Relaxed structures from a DFT study of the aqueous equilibrium [TaO(OH)3(H2O)2] + C9H7NO ⇌ [Ta(C9H6NO)(OH)4] + 2 H2O; ligand, in any protonation state: 8-hydroxyquinolinate

They can include metastable forms and fragments. Learned potentials proposed many of the starting structures.

A dissolved species (9 C, 10 H, 1 N, 5 O and 1 Ta atoms, singlet), relaxed in B3LYP-D4 in a continuum of water:
26
pbc="F F F"
Ta 1.56 1.683 -0.675
O -0.187 1.215 -1.608
C -1.033 0.277 -1.167
C -2.219 -0.076 -1.789
C -3.037 -1.086 -1.22
C -2.689 -1.739 -0.052
C -1.478 -1.398 0.608
C -1.009 -1.99 1.809
C 0.189 -1.572 2.356
C 0.935 -0.56 1.713
N 0.522 0.012 0.59
C -0.658 -0.387 0.037
H -2.517 0.426 -2.712
H -3.969 -1.348 -1.728
H -3.329 -2.514 0.375
H -1.602 -2.771 2.29
H 0.574 -2.009 3.279
H 1.885 -0.213 2.124
O 3.003 1.635 0.669
O 2.04 3.034 -1.973
O 0.693 2.919 0.553
O 2.458 0.184 -1.546
H 3.689 0.955 0.59
H 2.425 2.852 -2.843
H 0.717 2.978 1.518
H 3.036 -0.508 -1.197

A dissolved species (9 C, 12 H, 1 N, 6 O and 1 Ta atoms, singlet), relaxed in B3LYP-D4 in a continuum of water:
29
pbc="F F F"
Ta -1.169 2.062 -1.485
O 0.552 1.167 -0.785
C 1.093 0.016 -0.429
C 2.201 -0.517 -1.087
C 2.797 -1.728 -0.673
C 2.306 -2.439 0.404
C 1.177 -1.946 1.105
C 0.611 -2.612 2.223
C -0.492 -2.093 2.874
C -1.051 -0.896 2.404
N -0.525 -0.264 1.361
C 0.57 -0.725 0.681
H 2.609 0.035 -1.936
H 3.666 -2.1 -1.222
H 2.766 -3.373 0.731
H 1.065 -3.547 2.56
H -0.939 -2.593 3.733
H -1.929 -0.433 2.858
O -0.251 3.724 -0.976
O -0.52 2.288 -3.347
O -1.928 1.843 0.418
O -2.877 2.894 -1.988
O -1.763 0.219 -1.825
H -3.598 2.957 -1.344
H -1.016 0.616 1.027
H -0.766 1.644 -4.028
H 0.608 3.786 -0.534
H -1.915 2.627 0.986
H -1.282 -0.611 -1.705

A dissolved species (9 C, 10 H, 1 N, 5 O and 1 Ta atoms, singlet), relaxed in B3LYP-D4 in a continuum of water:
26
pbc="F F F"
Ta -0.907 -1.75 2.446
O 0.32 -1.543 0.849
C 0.424 -1.032 -0.371
C 0.446 -1.831 -1.51
C 0.597 -1.271 -2.799
C 0.732 0.091 -2.979
C 0.711 0.948 -1.849
C 0.845 2.357 -1.942
C 0.812 3.148 -0.808
C 0.634 2.535 0.44
N 0.511 1.215 0.535
C 0.547 0.381 -0.55
H 0.352 -2.912 -1.385
H 0.609 -1.939 -3.663
H 0.856 0.527 -3.972
H 0.974 2.808 -2.929
H 0.913 4.232 -0.862
H 0.582 3.095 1.375
O -0.124 0.068 2.902
O -0.048 -3.04 3.315
O -2.228 -2.508 1.16
O -2.385 -1.416 3.693
H 0.333 0.798 1.491
H -0.54 0.574 3.615
H -1.906 -2.79 0.291
H -3.059 -0.745 3.506

A dissolved species (9 C, 8 H, 1 N, 4 O and 1 Ta atoms, singlet), relaxed in B3LYP-D4 in a continuum of water:
23
pbc="F F F"
Ta -1.465 0.008 -2.253
O -0.369 -1.516 -1.466
C 0.4 -1.38 -0.377
C 1.19 -2.372 0.176
C 1.958 -2.09 1.337
C 1.946 -0.847 1.941
C 1.141 0.19 1.395
C 1.034 1.506 1.912
C 0.208 2.423 1.289
C -0.523 2.043 0.145
N -0.439 0.818 -0.366
C 0.374 -0.098 0.236
H 1.218 -3.363 -0.281
H 2.576 -2.887 1.757
H 2.543 -0.645 2.833
H 1.605 1.782 2.802
H 0.106 3.441 1.667
H -1.187 2.746 -0.36
O -0.486 0.795 -3.487
O -2.834 1.315 -1.808
O -2.524 -1.272 -3.274
H -3.335 1.29 -0.978
H -3.135 -1.886 -2.838

A dissolved species with 12 outer waters (9 C, 34 H, 1 N, 17 O and 1 Ta atoms, singlet), relaxed in B3LYP-D4 in a continuum of water:
62
pbc="F F F"
Ta 0.425 1.702 0.728
O -1.331 1.589 -0.332
C -2.289 0.692 -0.057
C -3.47 0.566 -0.769
C -4.41 -0.432 -0.404
C -4.184 -1.298 0.649
C -2.979 -1.196 1.395
C -2.626 -2.034 2.485
C -1.415 -1.853 3.122
C -0.541 -0.836 2.681
N -0.847 -0.034 1.672
C -2.038 -0.195 1.031
H -3.67 1.236 -1.607
H -5.336 -0.511 -0.98
H -4.915 -2.063 0.919
H -3.317 -2.818 2.803
H -1.114 -2.484 3.96
H 0.424 -0.677 3.162
O 1.886 1.118 1.919
O 1.14 3.112 -0.307
O -0.319 2.739 2.16
O 1.03 0.163 -0.434
H 2.405 0.324 1.667
H 1.68 3.182 -1.158
H -0.618 2.494 3.074
H 1.671 -0.458 -0.016
O 1.547 -3.471 1.64
H 1.168 -3.295 2.514
H 0.765 -3.536 1.034
O 0.356 4.071 -4.018
H -0.226 3.323 -3.72
H 0.408 3.985 -4.982
O 1.74 1.265 4.632
H 1.98 0.39 4.972
H 1.824 1.19 3.645
O -0.891 1.97 4.692
H -1.448 1.177 4.678
H 0.036 1.631 4.788
O 0.222 -0.304 -4.107
H 0.002 -0.751 -4.938
H -0.093 -0.896 -3.381
O -0.573 -1.509 -1.777
H -0.019 -0.863 -1.254
H -1.481 -1.174 -1.703
O 2.504 0.464 -2.684
H 1.954 0.429 -1.858
H 1.873 0.167 -3.374
O 4.209 -1.44 -1.583
H 3.63 -0.812 -2.079
H 4.086 -2.295 -2.022
O 2.977 -1.254 0.901
H 2.513 -2.092 1.148
H 3.48 -1.429 0.071
O 2.506 3.232 -2.537
H 1.81 3.557 -3.16
H 2.577 2.263 -2.713
O -1.137 1.975 -3.147
H -0.687 1.177 -3.501
H -1.153 1.859 -2.173
O -0.582 -3.657 -0.059
H -0.583 -2.912 -0.71
H -0.535 -4.461 -0.596

A dissolved species with 12 outer waters (9 C, 34 H, 1 N, 17 O and 1 Ta atoms, singlet), relaxed in B3LYP-D4 in a continuum of water:
62
pbc="F F F"
Ta -0.299 -0.315 0.196
O -1.925 -0.583 -0.978
C -2.715 -1.668 -0.937
C -3.788 -1.905 -1.776
C -4.548 -3.093 -1.614
C -4.25 -4.027 -0.639
C -3.149 -3.805 0.234
C -2.736 -4.68 1.271
C -1.643 -4.35 2.051
C -0.947 -3.147 1.806
N -1.311 -2.308 0.843
C -2.389 -2.619 0.068
H -4.043 -1.182 -2.552
H -5.393 -3.266 -2.285
H -4.844 -4.935 -0.527
H -3.287 -5.609 1.442
H -1.304 -5.003 2.855
H -0.078 -2.865 2.402
O 1.096 -0.765 1.503
O 0.192 1.357 -0.657
O -1.201 0.587 1.672
O 0.791 -1.396 -1.07
H 1.863 -1.29 1.177
H 0.258 1.451 -1.659
H -0.768 1.141 2.364
H 1.704 -1.674 -0.867
O 0.408 1.559 -3.282
H 1.372 1.743 -3.381
H 0.295 0.614 -3.545
O -0.085 3.708 0.806
H 0.003 2.913 0.229
H 0.018 3.339 1.713
O 2.914 2.137 -0.497
H 2.841 3.074 -0.186
H 1.993 1.796 -0.448
O 2.439 0.828 3.234
H 1.901 0.204 2.685
H 3.239 0.948 2.685
O 0.209 2.376 3.233
H -0.023 2.688 4.121
H 1.099 1.946 3.31
O 3.32 -1.787 0.242
H 3.844 -1.003 0.541
H 3.803 -2.567 0.552
O 3.118 2.156 -3.237
H 3.69 1.425 -3.515
H 3.145 2.143 -2.248
O -2.819 2.764 0.861
H -2.415 1.919 1.159
H -2.038 3.35 0.806
O 4.386 0.586 1.141
H 3.91 1.201 0.522
H 5.326 0.807 1.063
O -3.193 1.842 -1.774
H -2.751 0.98 -1.649
H -3.114 2.255 -0.885
O 2.422 4.706 0.337
H 2.826 4.939 1.187
H 1.489 4.451 0.556
O 0.061 -1.161 -3.672
H 0.366 -1.337 -2.745
H 0.715 -1.591 -4.242

A dissolved species with 12 outer waters (31 H, 18 O and 1 Ta atoms, singlet), relaxed in B3LYP-D4 in a continuum of water:
50
pbc="F F F"
Ta 0.748 -1.012 0.531
O -0.019 -1.491 2.278
O -0.117 -2.443 -0.48
O 1.163 -0.085 -1.212
O 1.161 0.777 1.331
O 2.403 -1.898 0.763
O -1.311 0.002 0.21
H -0.731 -0.968 2.698
H -0.948 -2.374 -0.984
H 1.301 0.885 -1.143
H 1.396 1.519 0.742
H 3.256 -1.861 0.24
H -1.849 -0.45 -0.491
H -1.27 0.96 -0.064
O -0.464 -0.302 -3.386
H 0.145 -0.206 -2.607
H -0.611 0.602 -3.702
O 4.628 -1.697 -0.676
H 4.958 -2.553 -0.99
H 4.294 -1.235 -1.483
O -1.233 2.599 -0.535
H -1.365 3.125 0.301
H -1.957 2.855 -1.126
O -3.654 -2.462 3.213
H -2.921 -3.036 2.875
H -4.396 -2.621 2.61
O 3.387 -0.293 -2.702
H 2.53 -0.335 -2.2
H 3.238 -0.802 -3.514
O -2.44 -0.013 2.798
H -2.261 0.005 1.834
H -2.936 -0.852 2.959
O 1.524 2.663 -0.783
H 2.006 2.743 -1.639
H 0.572 2.835 -0.944
O -2.385 -1.389 -1.831
H -3.298 -1.406 -2.153
H -1.831 -0.974 -2.542
O -1.384 3.887 1.83
H -2.283 4.067 2.144
H -1.039 3.167 2.426
O 3.111 2.488 -3.045
H 2.69 2.659 -3.901
H 3.254 1.513 -3.021
O -0.372 1.842 3.305
H -1.119 1.211 3.346
H 0.226 1.446 2.618
O -1.433 -3.854 2.363
H -0.85 -3.059 2.287
H -1.516 -4.182 1.454

A dissolved species with 12 outer waters (31 H, 18 O and 1 Ta atoms, singlet), relaxed in B3LYP-D4 in a continuum of water:
50
pbc="F F F"
Ta 0.927 -1.596 0.226
O -0.044 -2.155 1.766
O -0.068 -2.749 -1.04
O 1.836 -0.636 -1.234
O 1.543 -0.03 1.385
O 2.413 -2.805 0.555
O -0.799 -0.18 -0.236
H -0.269 -1.883 2.698
H 0.013 -2.629 -1.999
H 2.073 0.326 -1.193
H 2.097 0.634 0.947
H 3.174 -2.813 -0.047
H -1.251 -0.313 -1.111
H -0.623 0.8 -0.169
O 2.306 2.01 -0.9
H 2.494 2.418 -1.781
H 1.401 2.301 -0.659
O -0.464 -1.354 4.28
H 0.431 -0.943 4.337
H -1.097 -0.609 4.188
O -0.307 2.444 0.005
H -0.293 2.435 1.001
H -0.998 3.068 -0.261
O -0.032 1.918 2.611
H -0.859 1.523 2.967
H 0.496 1.151 2.289
O 2.134 -0.447 4.018
H 2.006 -0.272 3.051
H 2.363 0.413 4.401
O -2.915 -1.01 1.408
H -2.534 -1.784 1.852
H -2.17 -0.671 0.861
O 0.964 1.651 -4.91
H 0.755 0.799 -4.441
H 0.124 2.135 -4.936
O -2.312 0.626 3.559
H -3.061 1.017 4.033
H -2.692 0.112 2.806
O 2.83 2.982 -3.415
H 2.678 3.933 -3.522
H 2.142 2.544 -3.979
O -2.134 -0.668 -2.543
H -2.568 -1.463 -2.146
H -2.846 -0.049 -2.767
O 0.462 -0.695 -3.63
H 0.981 -0.682 -2.789
H -0.473 -0.697 -3.336
O -2.845 -2.841 -1.032
H -1.866 -2.918 -0.931
H -3.123 -2.349 -0.238

A dissolved species with 12 outer waters (9 C, 31 H, 1 N and 13 O atoms, singlet), relaxed in B3LYP-D4 in a continuum of water:
54
pbc="F F F"
O -0.589 1.094 0.514
C -0.349 2.091 1.407
C -1.222 3.165 1.424
C -1.034 4.24 2.321
C 0.026 4.245 3.204
C 0.941 3.161 3.21
C 2.052 3.108 4.093
C 2.911 2.033 4.054
C 2.659 0.999 3.122
N 1.637 1.012 2.286
C 0.768 2.063 2.304
H -2.063 3.164 0.728
H -1.744 5.07 2.308
H 0.179 5.071 3.903
H 2.209 3.931 4.795
H 3.773 1.963 4.72
H 3.327 0.134 3.067
H 0.055 0.333 0.536
O -3.027 -0.165 -0.191
H -2.25 0.317 0.156
H -2.991 0.006 -1.158
O -1.001 -1.878 -3.475
H -1.315 -2.669 -2.98
H -1.673 -1.178 -3.328
O 0.736 -4.665 -0.894
H 0.573 -4.183 -0.053
H 1.423 -4.144 -1.373
O -2.569 0.363 -2.903
H -3.152 0.844 -3.51
H -1.777 0.94 -2.764
O -1.668 -4.108 -1.985
H -2.072 -4.891 -2.388
H -0.778 -4.398 -1.641
O -0.09 -3.18 1.33
H -0.104 -3.463 2.256
H -1.041 -3.044 1.061
O -0.231 1.636 -2.211
H 0.381 0.88 -2.37
H -0.413 1.569 -1.249
O 1.166 -0.926 0.452
H 1.513 -0.352 1.192
H 0.757 -1.726 0.862
O -2.568 -2.842 0.332
H -2.379 -3.283 -0.526
H -2.729 -1.891 0.114
O 1.216 -0.787 -2.319
H 1.154 -0.839 -1.338
H 0.397 -1.22 -2.673
O 2.64 -3.183 -2.299
H 2.744 -3.517 -3.203
H 2.21 -2.3 -2.401
O 1.004 4.118 -2.38
H 0.598 3.22 -2.331
H 1.782 4.065 -1.806

A dissolved species (9 C, 10 H, 1 N, 5 O and 1 Ta atoms, singlet), relaxed in B3LYP-D4 in a continuum of water:
26
pbc="F F F"
Ta 0.259 -1.881 1.461
O 1.199 -0.083 1.633
C 1.024 0.926 0.773
C 1.616 2.173 0.883
C 1.358 3.164 -0.099
C 0.525 2.926 -1.177
C -0.097 1.656 -1.317
C -0.968 1.286 -2.374
C -1.514 0.018 -2.399
C -1.202 -0.898 -1.37
N -0.391 -0.58 -0.37
C 0.16 0.666 -0.331
H 2.279 2.385 1.724
H 1.835 4.141 0.009
H 0.336 3.698 -1.926
H -1.198 2.011 -3.159
H -2.186 -0.295 -3.2
H -1.621 -1.905 -1.365
O -0.908 -3.287 0.721
O 1.611 -2.593 0.258
O -1.343 -1.129 2.29
O 1.048 -2.606 3.071
H -1.859 -3.25 0.899
H -2.271 -1.168 2.022
H 0.759 -2.397 3.972
H 1.547 -2.977 -0.628

A dissolved species (9 C, 12 H, 1 N, 6 O and 1 Ta atoms, singlet), relaxed in B3LYP-D4 in a continuum of water:
29
pbc="F F F"
Ta 2.724 -0.381 -0.396
O 1.19 0.82 0.28
C -0.074 1.154 0.087
C -0.455 2.452 -0.25
C -1.812 2.808 -0.414
C -2.823 1.881 -0.247
C -2.491 0.545 0.09
C -3.466 -0.468 0.281
C -3.094 -1.758 0.608
C -1.729 -2.053 0.74
N -0.81 -1.11 0.566
C -1.118 0.186 0.248
H 0.329 3.202 -0.378
H -2.057 3.84 -0.675
H -3.873 2.152 -0.368
H -4.521 -0.208 0.164
H -3.83 -2.547 0.758
H -1.358 -3.051 0.982
O 3.559 0.086 1.331
O 4.098 -1.664 -0.971
O 1.761 -1.945 0.528
O 3.721 1.072 -1.301
O 1.569 -0.639 -1.961
H 4.432 1.55 -0.852
H 0.207 -1.402 0.635
H 0.701 -0.26 -2.154
H 3.122 0.572 2.043
H 2.098 -2.231 1.39
H 3.997 -2.605 -0.764

A dissolved species (9 C, 12 H, 1 N, 6 O and 1 Ta atoms, singlet), relaxed in B3LYP-D4 in a continuum of water:
29
pbc="F F F"
Ta 1.897 -1.994 0.534
O 0.596 -0.609 1.191
C -0.585 -0.034 0.965
C -1.667 -0.282 1.802
C -2.912 0.356 1.602
C -3.094 1.248 0.565
C -2.019 1.524 -0.32
C -2.137 2.428 -1.409
C -1.061 2.653 -2.239
C 0.144 1.96 -1.985
N 0.289 1.115 -0.98
C -0.755 0.878 -0.133
H -1.532 -0.981 2.631
H -3.735 0.134 2.286
H -4.052 1.749 0.407
H -3.091 2.936 -1.574
H -1.123 3.342 -3.083
H 1.015 2.104 -2.634
O 2.401 -0.384 -0.939
O 0.477 -2.461 -0.735
O 3.251 -2.986 -0.451
O 3.175 -1.104 1.73
O 1.489 -3.441 1.76
H 1.945 -3.539 2.61
H 3.197 0.125 -0.723
H 3.02 -0.282 2.215
H 1.593 0.286 -0.947
H -0.379 -2.027 -0.859
H 3.655 -2.714 -1.288

A dissolved species (9 C, 10 H, 1 N, 5 O and 1 Ta atoms, singlet), relaxed in B3LYP-D4 in a continuum of water:
26
pbc="F F F"
Ta -0.919 -2.689 -1.35
O 0.462 -1.218 -1.217
C 1.041 -0.345 -0.403
C 2.361 -0.484 0.013
C 2.977 0.481 0.842
C 2.293 1.603 1.268
C 0.942 1.785 0.877
C 0.166 2.907 1.268
C -1.149 3.033 0.863
C -1.712 2.027 0.064
N -0.99 0.976 -0.309
C 0.319 0.802 0.051
H 2.921 -1.358 -0.326
H 4.016 0.33 1.142
H 2.767 2.354 1.902
H 0.628 3.67 1.899
H -1.759 3.888 1.155
H -2.747 2.051 -0.279
O -2.47 -3.811 -0.919
O 0.061 -3.562 0.149
O -0.456 -3.388 -2.917
O -2.156 -1.098 -1.599
H -1.466 0.217 -0.872
H -2.975 -3.682 -0.102
H 0.953 -3.241 0.353
H -3.11 -1.25 -1.553

A dissolved species with 12 outer waters (9 C, 34 H, 1 N, 17 O and 1 Ta atoms, singlet), relaxed in B3LYP-D4 in a continuum of water:
62
pbc="F F F"
Ta 1.397 -0.49 -0.354
O 2.152 1.388 -0.442
C 1.721 2.32 -1.3
C 2.174 3.628 -1.332
C 1.643 4.533 -2.287
C 0.676 4.151 -3.198
C 0.189 2.816 -3.187
C -0.808 2.305 -4.057
C -1.212 0.99 -3.938
C -0.631 0.17 -2.945
N 0.305 0.617 -2.123
C 0.723 1.91 -2.232
H 2.935 3.954 -0.621
H 2.015 5.561 -2.294
H 0.275 4.859 -3.927
H -1.248 2.96 -4.813
H -1.978 0.57 -4.591
H -0.941 -0.868 -2.822
O 0.075 -1.925 -0.68
O 2.519 -1.201 -1.736
O -0.097 0.373 0.713
O 2.419 -1.085 1.134
H -0.876 -1.77 -0.433
H -0.937 -0.117 0.76
H 2.183 -1.047 2.108
H 2.357 -1.427 -2.689
O 1.614 -0.969 3.649
H 2.258 -0.967 4.396
H 1.136 -0.099 3.663
O -0.332 -2.9 3.305
H 0.374 -2.233 3.477
H -0.049 -3.366 2.483
O -2.636 -1.624 2.816
H -1.79 -2.121 3.015
H -3.352 -2.18 3.16
O -3.408 1.025 -0.885
H -3.308 1.01 -1.849
H -2.734 1.677 -0.571
O 3.463 -1.086 5.698
H 3.073 -1.383 6.535
H 3.867 -0.229 5.911
O -1.47 2.672 0.173
H -1.014 3.232 -0.472
H -0.849 1.921 0.348
O 0.052 -3.476 -2.921
H 0.029 -2.921 -2.1
H -0.861 -3.482 -3.246
O -2.376 0.779 4.132
H -3.009 1.401 3.744
H -2.533 -0.076 3.659
O 0.479 -4.118 0.947
H 0.369 -3.366 0.316
H -0.136 -4.798 0.636
O 1.864 -1.937 -4.252
H 1.139 -2.514 -3.897
H 1.408 -1.198 -4.682
O 0.21 1.314 3.274
H -0.702 1.182 3.627
H 0.129 1.053 2.325
O -2.45 -1.391 0.074
H -2.849 -0.545 -0.242
H -2.636 -1.462 1.04

A dissolved species with 12 outer waters (9 C, 34 H, 1 N, 17 O and 1 Ta atoms, singlet), relaxed in B3LYP-D4 in a continuum of water:
62
pbc="F F F"
Ta -0.517 -0.478 -0.062
O 0.545 1.282 -0.177
C 0.354 2.185 -1.145
C 1.01 3.403 -1.229
C 0.725 4.282 -2.305
C -0.196 3.964 -3.286
C -0.887 2.724 -3.223
C -1.854 2.283 -4.165
C -2.465 1.056 -3.996
C -2.123 0.254 -2.885
N -1.221 0.639 -1.993
C -0.604 1.844 -2.145
H 1.743 3.676 -0.469
H 1.256 5.236 -2.353
H -0.404 4.649 -4.11
H -2.105 2.923 -5.015
H -3.212 0.692 -4.703
H -2.595 -0.716 -2.723
O -1.769 -1.883 -0.481
O 0.795 -1.303 -1.291
O -1.992 0.549 0.756
O 0.301 -1.011 1.598
H -2.686 -2.007 -0.115
H -1.931 1.524 0.922
H -0.079 -0.733 2.488
H 0.458 -1.951 -1.951
O 2.637 -2.206 2.208
H 1.743 -1.818 2.017
H 2.494 -2.862 2.907
O -1.759 3.177 1.416
H -1.194 3.634 0.774
H -1.173 3.011 2.196
O 2.802 -2.966 -0.45
H 2.14 -2.294 -0.748
H 2.852 -2.823 0.523
O -0.136 2.415 3.505
H 0.737 2.32 3.028
H 0.029 3.014 4.249
O -0.579 -3.39 -2.564
H -0.013 -4.053 -2.103
H -1.175 -3.043 -1.867
O 3.854 0.174 2.874
H 3.959 0.225 3.836
H 3.465 -0.719 2.706
O -4.148 -2.3 0.706
H -4.007 -1.734 1.502
H -4.914 -1.914 0.254
O -3.342 -0.588 2.745
H -2.894 -0.092 2.002
H -4.029 0.007 3.081
O 1.21 -5.081 -1.236
H 0.816 -5.496 -0.454
H 1.816 -4.385 -0.879
O -0.761 -0.251 3.894
H -1.711 -0.364 3.676
H -0.6 0.722 3.855
O 5.23 -2.56 -1.689
H 4.36 -2.715 -1.248
H 5.406 -3.378 -2.177
O 2.057 2.101 2.01
H 2.674 1.39 2.304
H 1.607 1.759 1.205
